Compound & Symmetry & Case & Method & Remark & Result \\
\hline
Ga$_{2}$SSe$_{2}$ & Cc, #9 & - & r²SCAN & - & theoretical band-gap energy 2.04 eV \\
Sr3CaCl8 & I4/mmm & - & GGA-PBEsol & - & bulk modulus B$_{0}$ 39 GPa \\
AgInZn & F-43m, #216 & - & r²SCAN & - & ρ 7.588 g/cm3; average nearest-neighbor distance ⟨d$_{NN}$⟩ 2.736 Å; a-axis lattice constant 6.318 Å; mean distance between the silver site and the 8 closest atoms 2.736 Å \\
Ir$_{2}$SnY & I4/mmm, #139 & - & HSE06 & without LO-TO splitting & highest phonon wavenumber at q = 0 (without LO–TO splitting) 232 cm-1 \\
AlInN$_{3}$Sc & P-3m1, #164 & - & r2SCAN+SOC & - & theoretical minimum direct energy gap 1.854 eV \\
ordered Ta$_{0.5}$Nb$_{0.5}$W & P2/m, #10 & - & r²SCAN & - & a-axis lattice constant 2.804 Å; cell length b 4.549 Å; lattice constant c 5.335 Å; ρ 15.89 g/cm3; average nearest-neighbor distance ⟨d$_{NN}$⟩ 2.784 Å; conventional unit-cell parameter β 99.88 ° \\
ordered CaZn$_{2}$Al$_{1.5}$Ga$_{0.5}$ & C222, #21 & - & optB86b-vdW & - & N(E) within ~0.4 eV of E$_{F}$ 0.349 states/eV per atom \\
In4BP3Sb2 & Cm & - & PET-MAD-S 1.6+D3(BJ) (machine-learned potential) & - & mean atomic volume 25.1 Å^3/atom \\
ordered Sn$_{0.375}$Ge$_{0.625}$ & R3m, #160 & - & PET-MAD-S 1.6 (machine-learned potential) & metallic, and in good metals electrons carry most of the heat; the lattice part leaves out scattering by electrons, so may be too high & directionally averaged lattice thermal conductivity κ$_{L}$ at 300 K 9.553 W/(m·K); κ$_{L}$ (⊥ c, 300 K) 11.39 W/(m·K); lattice thermal conductivity parallel to c (300 K) 5.878 W/(m·K); mean phonon thermal conductivity κ$_{ph}$ at 300 K, excluding phonon-isotope scattering 10.13 W/(m·K) \\
CsNa$_{2}$O$_{4}$Sb & I-42m, #121 & - & LDA & - & lowest optical-branch frequency at the BZ center (negative for an imaginary mode) 91.61 cm-1; mean clamped-ion dielectric constant 3.119; n$_{∞}$ (orientational average) 1.766; optical birefringence (extraordinary minus ordinary) 0.018 \\
BrIPb & P2$_{1}$/m, #11 & -1% biaxial strain in the (100) plane & vdW-DF2 & - & theoretical band-gap energy 2.50 eV \\
AlN$_{3}$Y$_{2}$ & P-3m1, #164 & - & GGA-PBEsol & - & ρ 5.556 g/cm3; average nearest-neighbor distance ⟨d$_{NN}$⟩ 2.281 Å; a-axis lattice constant 3.283 Å; lattice constant c 7.902 Å; mean distance between the yttrium site and the 6 closest atoms 2.370 Å \\